DFT results

an O vacancy near the interface of HfO2 on Ga-terminated GaAs(001), 2.3 Å into the amorphous HfO2 from interface 2, the lower cation-terminated (001) face of GaAs against HfO2, at a site bonded to 3 Hf; TASK (remark: one site in one model; shallow levels aren't counted; the defect moves or rebonds away from this site; a lower structure may be missing); stable charge across the gap of GaAs: 2 e